| Crystal | Space group | System | Functional | Remark | Quadrupole interaction constant eQV_zz/h for zirconium-91 [MHz] | Integrated spin magnetization in the atom's Voronoi volume [electrons] |
|---|---|---|---|---|---|---|
| monoclinic ZrO2 | P21/c | As on O's site, charge 0, spin 1/2, on the O site with 3 Zr at a mean 2.09 Å, about C1 symmetry, nucleus: Zr with 6 O at 2.03 to 2.27 Å and 1 As at 2.83 Å, 2.83 Å from the atom with the most spin | PBEsol on HSE06 geometries | this charge is never the stable one | -34.0 | 0.046 |